DFT results

electron-impact fragmentation of TiClBr₃ gas into the cation TiBr₃⁺ and the atomic anion Cl⁻ by B2GP-PLYP-D3(BJ)//ωB97X-D3(BJ) (remark: not checked against measurements) => thermochemical threshold energy at 0 K 8.92 eV
electron-impact fragmentation of Si₂H₃ gas into the cation SiHSiH⁺ and the atomic anion H⁻, parent molecule: disilenyl radical by PBE0-D3(BJ)//ωB97X-D3(BJ) (remark: not checked against measurements) => thermochemical threshold energy at 0 K 9.57 eV
ion-pair production in the gas phase (e + AuCl(C₂H₄) → C₂H₄⁺ + AuCl⁻ + e) by r2SCAN-D4//ωB97X-D3(BJ) (remark: not checked against measurements) => thermochemical threshold energy at 0 K 10.24 eV
gas-phase dissociative ionization e⁻ + GeMe2 → GeMe⁺ + CH3 + 2 e⁻ by B2GP-PLYP-D3(BJ)//ωB97X-D3(BJ) (remark: not checked against measurements; a structure keeps a stray imaginary mode) => thermochemical threshold energy at 0 K 9.64 eV
the gas-phase dissociative ionization e⁻ + GeMe3(NMe2) → GeMe3 + NMe2⁺ + 2 e⁻ by r2SCAN-D4//ωB97X-D3(BJ) (remark: not checked against measurements; a ground state's spin is unsure; the ion is taken intact, though it has a lower isomer) => thermochemical threshold energy at 0 K 11.55 eV
electron-impact fragmentation of S₂Cl₂ gas into the cation SSCl⁺ and the atomic anion Cl⁻, parent molecule: disulfur dichloride by B2GP-PLYP-D3(BJ)//ωB97X-D3(BJ) (remark: not checked against measurements) => thermochemical threshold energy at 0 K 7.61 eV
the gas-phase dissociative electron attachment e⁻ + RhH(PF3)3 → Rh(PF3)3⁻ + H by PBE0-D3(BJ)//ωB97X-D3(BJ) (remark: not checked against measurements) => thermochemical threshold energy at 0 K -0.07 eV
gas-phase dissociative electron attachment e⁻ + IrCp(CO)(PMe3) → Ir(CO)(PMe3)⁻ + Cp by ωB97M-V//ωB97X-D3(BJ) (remark: not checked against measurements) => thermochemical threshold energy at 0 K 3.38 eV